Calculated properties

NaHg₂O₂Cl (P6₂22) by r2SCAN => formation energy -0.97 eV/atom